[HSE06 on r2SCAN geometries] amorphous Ga-Zn mixed oxide with a molar Ga-to-Zn ratio of 1:1, Ga atom (neighbours O at 1.81, 1.84 and 1.85 Å; nearest metal Ga at 3.03 Å; 1.92 Å from the defect) at an O vacancy (charge +1; the missing O was bonded to 2 Ga and 1 Zn; nearest metals Ga at 1.9 Å, Ga at 1.9 Å, Ga at 3.5 Å, Ga at 3.6 Å and Zn at 3.6 Å) (remark: not checked against measurements; a learned potential made the glass; the structure isn't a minimum in HSE06; this method's Ga and In couplings were 30 to 70% too small in two measured radicals; the isotropic part lacks core polarization; this form is never the stable one in HSE06): A_iso(⁶⁹Ga) = 556 MHz, principal hyperfine parameter A_ii(⁶⁹Ga), smallest by absolute value = 515 MHz, ⁶⁹Ga HFC tensor principal value of intermediate magnitude = 520 MHz, largest-magnitude ⁶⁹Ga A-tensor principal component = 633 MHz
[DFT-r2SCAN] amorphous In-Ga mixed oxide with a molar In-to-Ga ratio of 1:5, Ga atom (neighbours O at 1.80, 1.83 and 1.85 Å; nearest metal Ga at 2.89 Å; 2.4 Å from the defect) with the most spin in its sphere at an O vacancy holding one H (charge 0; as H on metal; the missing O was bonded to 3 Ga; nearest metals Ga at 1.8 Å, Ga at 1.8 Å, Ga at 2.4 Å, Ga at 3.4 Å and Ga at 3.5 Å) (remark: not checked against measurements; a learned potential made the glass; this method's Ga and In couplings were 30 to 70% too small in two measured radicals; the isotropic part lacks core polarization; this form is never the stable one in HSE06): A_iso(⁶⁹Ga) = 1089 MHz, principal hyperfine parameter A_ii(⁶⁹Ga), smallest by absolute value = 1024 MHz, ⁶⁹Ga HFC tensor principal value of intermediate magnitude = 1026 MHz, largest-magnitude ⁶⁹Ga A-tensor principal component = 1218 MHz
[DFT-r2SCAN] amorphous InGaZnO4 (cooled at 270 K/ps), Ga atom (neighbours O at 1.83, 1.87, 1.89 and 1.90 Å; nearest metal Zn at 2.94 Å; 4.63 Å from the defect) at an O vacancy (charge +1; the missing O was bonded to 1 In, 1 Ga and 2 Zn; nearest metals Ga at 1.8 Å, In at 2.1 Å, Zn at 2.3 Å, Zn at 2.5 Å and In at 3.6 Å) (remark: not checked against measurements; a learned potential made the glass; this method's Ga and In couplings were 30 to 70% too small in two measured radicals; the isotropic part lacks core polarization; this form is never the stable one in HSE06): A_iso(⁶⁹Ga) = 66.7 MHz, principal hyperfine parameter A_ii(⁶⁹Ga), smallest by absolute value = 63.1 MHz, ⁶⁹Ga HFC tensor principal value of intermediate magnitude = 63.4 MHz, largest-magnitude ⁶⁹Ga A-tensor principal component = 73.7 MHz
[DFT-r2SCAN] amorphous Ga-Zn oxide (Ga:Zn = 5:1), Ga atom (neighbours O at 1.88, 1.90 and 1.90 Å; nearest metal Ga at 2.83 Å; 1.98 Å from the defect) with the most spin in its sphere at an O vacancy (charge +1; the missing O was bonded to 3 Ga; nearest metals Ga at 2.0 Å, Ga at 2.4 Å, Ga at 2.5 Å, Ga at 3.1 Å and Zn at 3.5 Å) (remark: not checked against measurements; a learned potential made the glass; this method's Ga and In couplings were 30 to 70% too small in two measured radicals; the isotropic part lacks core polarization; this form is never the stable one in HSE06): A_iso(⁶⁹Ga) = 3844 MHz, principal hyperfine parameter A_ii(⁶⁹Ga), smallest by absolute value = 3764 MHz, ⁶⁹Ga HFC tensor principal value of intermediate magnitude = 3765 MHz, largest-magnitude ⁶⁹Ga A-tensor principal component = 4003 MHz
[LAK on r2SCAN geometries] Ga2O3 in the amorphous state, Ga atom (neighbours O at 1.82, 1.83, 1.89 and 1.93 Å; nearest metal Ga at 3.08 Å; 2.25 Å from the defect) at interstitial H (charge 0; as H on metal; nearest metals Ga at 1.8 Å, Ga at 2.2 Å, Ga at 2.6 Å, Ga at 2.8 Å and Ga at 3.4 Å) (remark: a learned potential made the glass; the isotropic part lacks core polarization; this form is never the stable one in HSE06): A_iso(⁶⁹Ga) = -96.0 MHz, principal hyperfine parameter A_ii(⁶⁹Ga), smallest by absolute value = -92.0 MHz, ⁶⁹Ga HFC tensor principal value of intermediate magnitude = -94.0 MHz, largest-magnitude ⁶⁹Ga A-tensor principal component = -102 MHz
[HSE06 on r2SCAN geometries] amorphous InGaZnO_x (In/Ga/Zn molar ratio 1/2/1), Ga atom (neighbours O at 1.83, 1.85 and 1.89 Å; H at 1.60 Å; nearest metal Ga at 3.17 Å; 1.6 Å from the defect) at an O vacancy holding one H (charge 0; as H on metal; the missing O was bonded to 1 In, 2 Ga and 1 Zn; nearest metals Ga at 1.7 Å, In at 1.8 Å, Ga at 2.1 Å, Zn at 2.6 Å and Zn at 3.6 Å) (remark: not checked against measurements; a learned potential made the glass; this method's Ga and In couplings were 30 to 70% too small in two measured radicals; the isotropic part lacks core polarization; this form is never the stable one in HSE06): A_iso(⁶⁹Ga) = 489 MHz, principal hyperfine parameter A_ii(⁶⁹Ga), smallest by absolute value = 463 MHz, ⁶⁹Ga HFC tensor principal value of intermediate magnitude = 463 MHz, largest-magnitude ⁶⁹Ga A-tensor principal component = 541 MHz
[LAK on r2SCAN geometries] amorphous Ga-Zn oxide (Ga:Zn = 2:1), Ga atom (neighbours O at 1.83, 1.86 and 1.87 Å; nearest metal Zn at 2.64 Å; 4.53 Å from the defect) with the most spin in its sphere at an O vacancy holding one H (charge 0; as H on metal; the missing O was bonded to 2 Ga and 1 Zn; nearest metals Ga at 1.9 Å, Ga at 2.0 Å, Zn at 2.1 Å, Ga at 2.6 Å and Zn at 3.1 Å) (remark: not checked against measurements; a learned potential made the glass; the isotropic part lacks core polarization; this form is never the stable one in HSE06): A_iso(⁶⁹Ga) = 2201 MHz, principal hyperfine parameter A_ii(⁶⁹Ga), smallest by absolute value = 2125 MHz, ⁶⁹Ga HFC tensor principal value of intermediate magnitude = 2127 MHz, largest-magnitude ⁶⁹Ga A-tensor principal component = 2350 MHz
[DFT-r2SCAN] amorphous InGaZnO_x (In/Ga/Zn molar ratio 1/1/4), Ga atom (neighbours O at 1.83, 1.85, 1.85 and 1.87 Å; nearest metal In at 2.86 Å; 3.19 Å from the defect) at interstitial H (charge 0; as H on metal; nearest metals Zn at 1.7 Å, Zn at 1.8 Å, Ga at 3.1 Å, Ga at 3.2 Å and Zn at 3.7 Å) (remark: a learned potential made the glass; the structure isn't a minimum in HSE06; this method's Ga and In couplings were 30 to 70% too small in two measured radicals; the isotropic part lacks core polarization; this form is never the stable one in HSE06): A_iso(⁶⁹Ga) = -39.2 MHz, principal hyperfine parameter A_ii(⁶⁹Ga), smallest by absolute value = -36.9 MHz, ⁶⁹Ga HFC tensor principal value of intermediate magnitude = -39.9 MHz, largest-magnitude ⁶⁹Ga A-tensor principal component = -40.8 MHz
[DFT-r2SCAN] amorphous InGaZnO_x (In/Ga/Zn molar ratio 1/4/1), Ga atom (neighbours O at 1.81, 1.83 and 1.88 Å; nearest metal Zn at 2.88 Å; 1.75 Å from the defect) with the most spin in its sphere at an O vacancy holding one H (charge 0; as H on metal; the missing O was bonded to 1 In, 1 Ga and 1 Zn; nearest metals Ga at 1.7 Å, In at 1.8 Å, Zn at 2.1 Å, Ga at 3.5 Å and Zn at 3.6 Å) (remark: not checked against measurements; a learned potential made the glass; it may ionize in a larger cell; this method's Ga and In couplings were 30 to 70% too small in two measured radicals; the isotropic part lacks core polarization; this form is never the stable one in HSE06): A_iso(⁶⁹Ga) = 1175 MHz, principal hyperfine parameter A_ii(⁶⁹Ga), smallest by absolute value = 1124 MHz, ⁶⁹Ga HFC tensor principal value of intermediate magnitude = 1126 MHz, largest-magnitude ⁶⁹Ga A-tensor principal component = 1276 MHz
[HSE06 on r2SCAN geometries] amorphous In-Ga mixed oxide with a molar In-to-Ga ratio of 2:1, Ga atom (neighbours O at 1.86, 1.86, 1.86 and 2.15 Å; nearest metal Ga at 2.88 Å; 1.82 Å from the defect) at an O vacancy (charge +1; the missing O was bonded to 2 In and 2 Ga; nearest metals Ga at 1.8 Å, Ga at 1.9 Å, In at 2.6 Å, In at 2.9 Å and Ga at 3.4 Å) (remark: not checked against measurements; a learned potential made the glass; this method's Ga and In couplings were 30 to 70% too small in two measured radicals; the isotropic part lacks core polarization; this form is never the stable one in HSE06): A_iso(⁶⁹Ga) = 327 MHz, principal hyperfine parameter A_ii(⁶⁹Ga), smallest by absolute value = 298 MHz, ⁶⁹Ga HFC tensor principal value of intermediate magnitude = 299 MHz, largest-magnitude ⁶⁹Ga A-tensor principal component = 383 MHz
[LAK on r2SCAN geometries] amorphous InGaZnO_x (In/Ga/Zn molar ratio 2/3/1), Ga atom (neighbours O at 1.84, 1.85 and 1.96 Å; nearest metal Ga at 2.88 Å; 1.8 Å from the defect) with the most spin in its sphere at an O vacancy (charge +1; the missing O was bonded to 1 In and 2 Ga; nearest metals Ga at 1.8 Å, In at 2.3 Å, Ga at 2.6 Å, Ga at 3.4 Å and Ga at 3.8 Å) (remark: not checked against measurements; a learned potential made the glass; the isotropic part lacks core polarization; this form is never the stable one in HSE06): A_iso(⁶⁹Ga) = 2542 MHz, principal hyperfine parameter A_ii(⁶⁹Ga), smallest by absolute value = 2472 MHz, ⁶⁹Ga HFC tensor principal value of intermediate magnitude = 2473 MHz, largest-magnitude ⁶⁹Ga A-tensor principal component = 2679 MHz
[LAK on r2SCAN geometries] amorphous InGaZnO_x (In/Ga/Zn molar ratio 3/1/2), Ga atom (neighbours O at 1.85, 1.94, 1.97, 1.99 and 2.04 Å; nearest metal Ga at 2.84 Å; 4.25 Å from the defect) at an O vacancy holding one H (charge 0; as H on metal; the missing O was bonded to 3 In and 1 Ga; nearest metals Zn at 1.7 Å, Ga at 1.8 Å, In at 2.5 Å, Zn at 2.9 Å and Zn at 3.5 Å) (remark: not checked against measurements; a learned potential made the glass; the isotropic part lacks core polarization; this form is never the stable one in HSE06): A_iso(⁶⁹Ga) = 46.8 MHz, principal hyperfine parameter A_ii(⁶⁹Ga), smallest by absolute value = 44.9 MHz, ⁶⁹Ga HFC tensor principal value of intermediate magnitude = 45.2 MHz, largest-magnitude ⁶⁹Ga A-tensor principal component = 50.5 MHz